When HgS2Ta in #166 is calculated with r2SCAN+rVV10, the bulk modulus is 38 GPa.

When AgF3K in #62 is calculated with r2SCAN, the bulk modulus is 50 GPa.

When MnAg2Au5 in I4/mmm is calculated with r2SCAN, the bulk modulus is 133 GPa.

We ran r2SCAN+rVV10 on As3Ge2Si in #12 and found that its bulk modulus is 33 GPa.

In experiments on MoO4Sr (I41/a), the bulk modulus is 73 GPa. We ran r2SCAN on tetragonal MoO4Sr and found that its bulk modulus is 73 GPa.

When F5SrV in #14 is calculated with r2SCAN+U, the bulk modulus is 65 GPa.

We ran r2SCAN on AlNi2Zr in #225 and found that its bulk modulus is 164 GPa.

We ran r2SCAN on LaPt3 in R-3m and found that its bulk modulus is 171 GPa.

When Al2Au2YZn in #164 is calculated with r2SCAN, the bulk modulus is 103 GPa.

We ran r2SCAN+U on cubic CsMnF3 in Pm-3m and found that its bulk modulus is 68 GPa.

We ran r2SCAN on TiIrSn in F-43m and found that its bulk modulus is 157 GPa.

When AuCsTe in #51 is calculated with r2SCAN+rVV10, the bulk modulus is 17 GPa.

We ran r2SCAN on CuGeTi in #139 and found that its bulk modulus is 146 GPa.

When CaCO3·6H2O in #15 is calculated with r2SCAN+rVV10, the bulk modulus is 40 GPa.

We ran r2SCAN on Co2SiY5 in #140 and found that its bulk modulus is 63 GPa.

When GdCl3·6H2O in P2/c is calculated with r2SCAN+rVV10, the bulk modulus is 27 GPa.

We ran r2SCAN on KNbNd2O6 in #12 and found that its bulk modulus is 109 GPa.

When Ca2Mg3Zn in P63/mmc is calculated with r2SCAN, the bulk modulus is 35 GPa.

When La2Si4Zr3 in #14 is calculated with r2SCAN, the bulk modulus is 102 GPa.

When Fe2Hf3Zr2 in #12 is calculated with r2SCAN, the bulk modulus is 111 GPa.

When Mo5Nb3 in #229 is calculated with r2SCAN, the bulk modulus is 238 GPa.

We ran r2SCAN+rVV10 on Ba2GaLaSe5 in #2 and found that its bulk modulus is 36 GPa.

When Cu2PdY3 in #65 is calculated with r2SCAN, the bulk modulus is 81 GPa.

When Mg3BN3 in P4/mmm is calculated with r2SCAN, the bulk modulus is 124 GPa.